Simulation summary

Q: What does r²SCAN+rVV10 give for Cu2ZrBr6 (P-3, #147)?
A: The density is 4.81 g/cm³, the energy above competing phases is 37 meV/atom and the cohesive energy is 3.57 eV/atom.